Simulation summary

At the HSE06 level, I on O's site in amorphous HfAl2O5 (mean over sites) (remark: this method failed its lab check; a learned potential made the glass) shows an E(0/1-) - E_VBM of 4.84 eV, an E_CBM - E(0/1-) of 0.89 eV, an E(1+/1-) - E_VBM of 4.85 eV and an E_CBM - E(1+/1-) of 0.88 eV.